Formula	System	Theory	Remark	Product energy with respect to the separated reactants [eV]
(2×1)-reconstructed Si(100) carrying one H on every dimer atom	etch step (*Ge)(*Si)(*SiH)SiH + H(g) → (*Ge)(*SiH)SiH2 + *Si• (H• breaking the Si-Si back bond; Ge in place of one of the site's Si neighbours), simulation cell with a 1.18 nm² cross-section parallel to the surface	HSE06-D3(BJ)//r2SCAN+rVV10 with a ωB97M-V cluster correction	not checked against measurements	-0.99